We ran rVV10 on H8N2S2Si4 (C2/c) and found that its hole mass (harmonic mean over directions) is 4.699 m_e. When Na2O4Se (Cmcm) (-0.75% uniaxial strain parallel to [010]) is calculated with r2SCAN meta-GGA, the hole mass (harmonic mean over directions) is 3.186 m_e, the energy relative to the unstrained cell is 0.263 meV/atom and the uniaxial stress, positive in tension is -0.353 GPa. When CO2 (P21/c) is calculated with DFT (PBEsol) (remark: doubtful), the hole mass (harmonic mean over directions) is 3.508 m_e. We ran DFT (PBEsol) on AlInO3 (R3c) and found that its hole mass (harmonic mean over directions) is 2.681 m_e, its shear modulus (Hill average) is 101.8 GPa, its Young's modulus (Hill average) is 257.3 GPa, its elastic constant C11 is 376.3 GPa, its elastic constant C12 is 155.3 GPa and its elastic constant C13 is 92.54 GPa. When LaTlSe2 (R-3m) is calculated with r2SCAN meta-GGA, the hole mass (harmonic mean over directions) is 0.360 m_e, the shear modulus (Hill average) is 20.55 GPa, the Young's modulus (Hill average) is 52.38 GPa, the elastic constant C11 is 70.71 GPa and the elastic constant C12 is 23.19 GPa. When F6InSb (R-3) is calculated with mBEEF, the hole mass (harmonic mean over directions) is 3.766 m_e. When C20H17ClN2O4 (P1) (at 2 GPa) is calculated with HSE06+D3 (remark: doubtful), the hole mass (harmonic mean over directions) is 2.855 m_e. We ran DFT (PBEsol) on Ag2Ba2InS2Se4Y (C2/m) (+1.5% uniaxial strain parallel to [100]) and found that its hole mass (harmonic mean over directions) is 0.416 m_e, its energy relative to the unstrained cell is 0.924 meV/atom and its uniaxial stress, positive in tension is 0.806 GPa. We ran DFT (PBEsol) on AgSc5Se8 (I-4) and found that its hole mass (harmonic mean over directions) is 1.280 m_e. When Bi2CaO6 (P-31m) ((10-10) plane strained biaxially by +1%, remaining dimensions unchanged) is calculated with r2SCAN meta-GGA, the hole mass (harmonic mean over directions) is 3.686 m_e, the energy relative to the unstrained cell is 1.400 meV/atom and the mean in-plane stress, positive in tension is 1.887 GPa. When ClI5K2Na4 (C2/m) is calculated with WC, the hole mass (harmonic mean over directions) is 0.959 m_e. When Ag2MgZrSeS3 (Pm) is calculated with HSEsol (remark: doubtful), the hole mass (harmonic mean over directions) is 0.508 m_e. We ran r2SCAN+D3(BJ) on C12H6N2O2S (P21/c) (remark: doubtful: the result may have an error that comes from the set-up or the analysis) and found that its hole mass (harmonic mean over directions) is 3.225 m_e. When Br2KTl (R-3m) is calculated with N12, the hole mass (harmonic mean over directions) is 1.181 m_e, the shear modulus (Hill average) is 7.27 GPa, the Young's modulus (Hill average) is 18.82 GPa, the elastic constant C11 is 24.27 GPa and the elastic constant C12 is 9.27 GPa. When Ag2BaS3SeSi (Cmc21) is calculated with r2SCAN meta-GGA, the hole mass (harmonic mean over directions) is 0.502 m_e and the energy relative to the Cm order is -0.460 meV/atom. We ran SCAN on Al4As4B3P3 (R3m) (-0.75% uniaxial strain parallel to [0001]) and found that its hole mass (harmonic mean over directions) is 0.296 m_e.